First-principles data

Ag monomer at an A step (square microfacet) on Zr(0001) / transition-state theory on RPBE with PBEsol's prefactor (remark: the same calculation in r2SCAN+rVV10 missed its lab check on barriers; the program warned about an electronic state; the slab's magnetism may be an artefact) / interlayer mass-transport rate per path, hopping mechanism, downward, at 25 °C 750000 s⁻¹ / interlayer mass-transport rate per path, hopping mechanism, downward, at 100 °C 1.4e+07 s⁻¹ / interlayer mass-transport rate per path, hopping mechanism, downward, at 250 °C 3.7e+08 s⁻¹ / interlayer mass-transport rate per path, hopping mechanism, downward, at 400 °C 2.3e+09 s⁻¹
monoclinic zirconia in P2₁/c, monoclinic, N on the O site next to Y on the Zr site (N_O–Y_Zr), charge +1, spin 1/2, on the O site with 3 Zr at a mean 2.09 Å, about C1 symmetry, nucleus: Zr with 7 O at 2.04 to 2.30 Å, 3.14 Å from the atom with the most spin / HSE06 / e²qQ/h (⁹¹Zr) -36.2 MHz / ηQ 0.70 / local spin population from Voronoi analysis 0.011 electrons / atomic s spin population ρs (PAW sphere) 0.003 electrons / atomic p spin population ρp (PAW sphere) 0.001 electrons / d contribution to the site's PAW-sphere spin magnetisation 0.006 electrons